Computed values

crystal & system & theory & remark & result \\
\hline
low quartz (silica) & (Zr$_\text{Si}$ + V$_\text{Si}$) complex, charge -1, spin 1/2, about C1 symmetry, nucleus: Si with 4 O at 1.59 to 1.71 Å, 2.43 Å from the atom with the most spin & HSE06 & - & net spin on the atom (in its Voronoi cell) 0.004 electrons; net s spin on the atom (in its PAW sphere) -0.001 electrons; net p spin on the atom (in its PAW sphere) -0.001 electrons; net d spin on the atom (in its PAW sphere) 0.002 electrons \\
diamond cubic silicon & Rh$_\text{i}$, charge 0, spin 1/2, about C2v symmetry, nucleus: Si with 4 Si at 2.36 to 2.39 Å and 1 Rh at 2.73 Å, 2.73 Å from the atom with the most spin, mean of 4 alike & r²SCAN on HSE06 geometries & sensitive to the k-mesh & net spin on the atom (in its Voronoi cell) 0.017 electrons \\